{"compound": "I on S's site in free-standing monolayer 2H-MoS2", "method": "rev-vdW-DF2", "remark": "not checked against measurements", "neutral-defect formation energy with μ_I from solid I and μ_S from α-S [eV]": 2.36}
{"compound": "Si–Si scission by F⁻(aq) at Si(OH)F-Si in a Si(100) cluster model (edge site, H-terminated Si10 cage)", "system": "1 M etchant, 3 more waters treated explicitly, associative channel", "method": "r2SCAN-D4/SMD//B3LYP-D4", "remark": "this method missed its lab check; in ωB97M-V/SMD it lies below a neighboring minimum, so is no barrier from that side", "ΔG of TS1 for Si-F bond formation at 25 °C with respect to the separate reactants [kJ mol⁻¹]": 15.5}
{"compound": "a-In-Ga-O (cation ratio In:Ga = 1:1)", "system": "O atom (bonded to 2 In and 2 Ga; 2.71 Å from the defect) at an O vacancy holding one H (charge -1; as H on metal; the missing O was bonded to 1 In and 2 Ga; nearest metals Ga at 1.9 Å, Ga at 2.0 Å, In at 2.2 Å, In at 3.1 Å and Ga at 3.2 Å)", "method": "DFT (r2SCAN)", "remark": "such values missed their lab check; a learned potential made the glass; it may ionize in a larger cell; metals trap two of the electrons, and in HSE06 such forms are almost never as stable as charge +1", "NQCC C_Q for ¹⁷O [MHz]": -1.72, "quadrupole asymmetry parameter η": 0.79}
{"compound": "Al3Sc (scandium trialuminide)", "space_group": "Pm-3m", "system": "Nb substituting for Sc at the (111) coherent twin boundary, reflection twin", "method": "r2SCAN (VASP)", "remark": "not checked against measurements; the reference site may not be converged", "segregation energy at the site closest to the fault plane (negative = bound) [eV]": 0.114, "minimum segregation energy among sites near the fault, negative if attractive [eV]": 0.007, "change in the fault energy per 1% of sites (of the Sc sites, estimated for a dilute random solution) [mJ/m²]": 1.4}
{"compound": "the aqueous cleavage of the Si-O bond of Si(OSiH3)F2-OSiH3 (a cluster model of SiO2) by F⁻", "system": "3 further explicit waters, etchant at 1 mol/L, associative path", "method": "ωB97M-V/C-PCM//B3LYP-D4", "remark": "this method missed its lab check", "ΔG(TS4) vs. separated reactants (Si–O cleavage, 25 °C) [kJ mol⁻¹]": 25.7, "Gibbs free energy of the product complex relative to the separated reactants at 25 °C [kJ mol⁻¹]": -0.8}
{"compound": "reaction MoF6(g) + 7/2 SiH3Cl(g) → MoSi2(s) + 3/2 SiF4(g) + 7/2 H2(g) + 7/2 HCl(g)", "method": "ωB97M(2) with measured sublimation enthalpies and rev-vdW-DF2's formation energy of the solid", "remark": "the same calculation in ωB97M-V missed its lab check", "change in enthalpy on reaction, ΔH, at 298 K [eV]": -7.41}
{"compound": "polar tetragonal (P4mm) PbTiO3(001) slab between the (001) faces of two short-circuited platinum electrodes", "system": "16 cation planes thick, ending in TiO2 below and PbO above, fcc Pt strained to fit the film, abrupt single-domain model, polarized toward the top interface, at the interface that the polarization points toward", "method": "r2SCAN+rVV10", "remark": "not checked against measurements", "number of contacts per unit area between film Pb and electrode Pt atoms [per nm²]": 6.6, "minimum Pb(film)–Pt(electrode) interatomic distance d_min [Å]": 2.66, "average Pb–Pt contact length (Pb in the film, Pt in the electrode) [Å]": 2.66}
{"compound": "a 3-atom Ag cluster on Co(0001)", "system": "lowest form found, unreacted with the surface", "method": "RPBE", "remark": "the same calculation in r2SCAN+rVV10 missed its lab check", "island binding energy per atom with respect to well-separated adatoms (> 0 if bound) [eV]": 0.04, "dissociation energy for loss of one atom as an isolated adatom [eV]": 0.06, "ΔE per atom relative to bulk metal [eV]": 0.03, "per-atom atomisation energy of the adsorbed cluster into gas-phase atoms, leaving the clean slab [eV]": 1.99}